formula; case; functional; remark; ε(+4/+3) above E_V of bixbyite In₂O₃ [eV]; ε(+4/-2) above E_V of bixbyite In₂O₃ [eV]; ε(+3/+2) above E_V of bixbyite In₂O₃ [eV]; ε(+2/+1) above E_V of bixbyite In₂O₃ [eV]; ε(+1/0) above E_V of bixbyite In₂O₃ [eV]
C on O's site near the interface of amorphous Al2O3 on bixbyite In2O3(001); 0.4 Å into the amorphous Al2O3 from interface 1; DFT (r2SCAN); "one site in one model; one charge is only metastable; includes a wider rearrangement of the stack; the same calculation in HSE06 missed its lab check"; 2.42; 2.04; 1.97; 1.92; 2.64